Calculated properties

[r²SCAN] SnCrAuS3 (Cmcm): ΔE to next VB (same spin) = 0.00 eV